DFT results

- tantalum disilicide (TaSi2) (Cmcm), lattice fixed to that of HfSi2: PET-OMAD-S (machine-learned potential) (remark: without LO-TO splitting) highest-frequency Γ mode without LO–TO splitting 390 1/cm
- Cu3PSSe3 (Cm): PBEsol lowest ω_opt(Γ) (< 0 if imaginary) 54.06 1/cm